Calculated properties

## SnTi₂MoS₈ [No. 156]
r²SCAN results
density of states within about 0.4 eV of the Fermi level: 0.259 states/eV per atom

## As₃Se₃O₂ [No. 139]
r²SCAN+D3(BJ) results
density of states within about 0.4 eV of the Fermi level: 0.081 states/eV per atom

## CdNi2 [Pnma]
HSE06 results
remark: doubtful: the cell isn't fully relaxed
density of states within about 0.4 eV of the Fermi level: 0.321 states/eV per atom
spin polarisation near the Fermi level: -27.37 %
largest spin moment on one atom: 0.931 μB

## GaNiZr₄ [No. 124], at 9 GPa
r²SCAN results
density of states within about 0.4 eV of the Fermi level: 1.067 states/eV per atom

## Ga₃Mn₂ [No. 164], no spin
BEEF-vdW results
density of states within about 0.4 eV of the Fermi level: 1.266 states/eV per atom

## Co3Ni3GeSi5 [Pmm2], -0.5% biaxial strain in the (001) plane
r²SCAN results
density of states within about 0.4 eV of the Fermi level: 0.284 states/eV per atom
spin polarisation near the Fermi level: -28.67 %
largest spin moment on one atom: 0.670 μB

## Al3B4N6As [R3m], +1.6% biaxial strain in the (0001) plane
MS-PBEl results
density of states within about 0.4 eV of the Fermi level: 0.050 states/eV per atom
energy relative to the unstrained cell: 6.234 meV/atom
mean in-plane stress, positive in tension: 7.317 GPa

## Zr₈C₄O [No. 115], +1.5% biaxial strain in the (001) plane, other dimensions held
WC results
density of states within about 0.4 eV of the Fermi level: 0.561 states/eV per atom

## orthorhombic Cr₂B, +3% uniaxial strain along [100]
r²SCAN results
remark: doubtful: the average over energy may be far from the value at the Fermi level itself, and can even change the other way
density of states within about 0.4 eV of the Fermi level: 0.763 states/eV per atom

## NiCo₆Fe₂Sc₃ [No. 166]
r²SCAN results
density of states within about 0.4 eV of the Fermi level: 0.921 states/eV per atom
spin polarisation near the Fermi level: -59.70 %
largest spin moment on one atom: 2.732 μB

## BiLuBa₂O₆ [No. 123], P4/mmm order with 33% unlike pairs
PBEsol results
density of states within about 0.4 eV of the Fermi level: 0.180 states/eV per atom
energy relative to the Fm-3m order: 71.34 meV/atom

## ZnRu₃Ta₈ [No. 123]
r²SCAN results
density of states within about 0.4 eV of the Fermi level: 0.714 states/eV per atom
shear modulus (Hill average): 57.91 GPa
Young's modulus (Hill average): 160.4 GPa
elastic constant C11: 285.1 GPa
elastic constant C12: 262.1 GPa
elastic constant C13: 171.8 GPa